Simulation summary

DD-PBE0 gives F on O's site in amorphous In-Ga-Zn oxide (In:Ga:Zn = 3:2:1) (at an O site originally bonded to Ga at 1.88 Å, Zn at 2.15 Å, In at 2.17 Å, Ga at 2.25 Å, Fermi level at the conduction band minimum, against ½F2 and ½O2) (remark: a learned potential made the glass; not checked against measurements; one site in one model) an E^f (q = +1) of -0.61 eV and an E^f (q = -1) of -0.51 eV.

rev-vdW-DF2 gives Al(acac)Cl adsorbed on Al/Ni-terminated NiAl(110) (acac: acetylacetonate) (remark: this method missed its lab check) a formation energy (reference states: Al(s), CH4(g), H2O(g), HCl(g), H2(g)) of 1.00 eV.

r²SCAN gives (N2)_i in a-InGaO (In:Ga = 1:2) (relative to N2 in the gas phase, Fermi level at the CBM, averaged over positions next to voids) (remark: a learned potential made the glass; not checked against measurements; without dispersion) an E^f (q = 0) of 1.51 eV.

r²SCAN predicts that Ir self-adatom on fcc Ir(111) (ideal unreconstructed surface, larger cell, N_sites = 150) (remark: not checked against measurements; uses lower magnetic states in which it wasn't relaxed) has an energy of formation relative to the bulk of 1.83 eV.

HSE06 predicts that a near-interface Si vacancy in SiO2/Si(110) (4.7 Å inside the Si as measured from interface 1, site with 4 bonds to Si, EF = 0 (VBM of Si), relative to elemental Si) (remark: one site in one model; not checked against measurements) has a defect formation energy E_f for q = 0 of 4.02 eV, a defect formation energy E_f for q = -1 of 4.77 eV and a defect formation energy E_f for q = -2 of 5.79 eV.

rev-vdW-DF2 predicts that the BHBr/Mo(110) adsorption system (remark: this method missed its lab check) has an E_form (ref. BH3(g), HBr(g), H2(g)) of -3.10 eV.

r2SCAN+rVV10//rev-vdW-DF2 predicts that atomic B on Ru(10-11) (remark: the same calculation in rev-vdW-DF2 missed its lab check) has a formation energy relative to BH3(g) and H2(g) of -2.43 eV.

RPBE//rev-vdW-DF2 predicts that the CH3N(C)CH/W(110) adsorption system (remark: the same calculation in rev-vdW-DF2 missed its lab check) has an E_form (ref. CH4(g), NH3(g), H2(g)) of 3.73 eV.